Computed values

crystal	symmetry	method	ρ [g/cm3]	signed distance to the hull of all other phases (positive above) [meV atom⁻¹]	cohesive energy (E<sub>coh</sub>) [eV/atom]	total DOS at the Fermi energy [per eV per atom]
Fe<sub>3</sub>VScY	No. 186	DFT-r2SCAN	5.92	103	4.48	0.76